Simulation summary

We ran DFT-r2SCAN on Rb3TaCO8 (space group No. 8) and found that its enthalpy of formation is -1.9 eV atom⁻¹.

We ran PET-OMat-S (machine-learned potential) on La3RuSn (space group Fmmm) and found that its enthalpy of formation is -0.4 eV atom⁻¹.

We ran r2SCAN+D3(BJ) on ordered GaSe0.25S0.75 (space group No. 8) (remark: doubtful: it includes the strain energy of another functional's geometry) and found that its enthalpy of formation is -0.8 eV atom⁻¹.

When Ba2SiSSe3 (space group No. 11) is calculated with OFR2 (remark: doubtful: it includes the strain energy of another functional's geometry), the enthalpy of formation is -1.6 eV atom⁻¹.

We ran DFT-PBEsol on LaSn (space group No. 221) and found that its enthalpy of formation is -0.7 eV atom⁻¹.

We ran DFT-r2SCAN on ordered Sn1.5Si1.5P4 (space group No. 6) and found that its enthalpy of formation is 0.1 eV atom⁻¹.

We ran DFT-PBEsol on ordered MnGa0.25Al0.75 (space group No. 47) (FM) and found that its enthalpy of formation is -0.2 eV atom⁻¹.

We ran DFT-r2SCAN on Sr2NiCuP2 (space group No. 187) and found that its enthalpy of formation is -1.0 eV atom⁻¹.

We ran revTPSS on B4NPSb2 (space group R3m) (remark: doubtful: it includes the strain energy of another functional's geometry) and found that its enthalpy of formation is 0.5 eV atom⁻¹.

We ran MACE-MPA-0+D3(BJ) (machine-learned potential) on SrBi2S4 (space group No. 63) and found that its enthalpy of formation is -1.0 eV atom⁻¹.

When TaRuFeAl (space group No. 216) is calculated with DFT-HSE06, the enthalpy of formation is -0.5 eV atom⁻¹.

When In2Al3AsBi4 (space group No. 160) is calculated with optB88-vdW, the enthalpy of formation is -0.1 eV atom⁻¹.